Computed values

Compound & Case & Functional & Remark & Stable charge state q for E$_{F}$ anywhere in the In$_{0.5}$Ga$_{0.5}$As band gap [e] \\
\hline
O replacing As near the interface of Al$_{2}$O$_{3}$ on As-terminated In$_{0.5}$Ga$_{0.5}$As(001) & depth 4.4 Å into In$_{0.5}$Ga$_{0.5}$As from interface 1 (top As-terminated In$_{0.5}$Ga$_{0.5}$As(001)/Al$_{2}$O$_{3}$ interface), bonded to 2 Ga and 2 In & r2SCAN & one site in one model; shallow levels aren't counted & 1 \\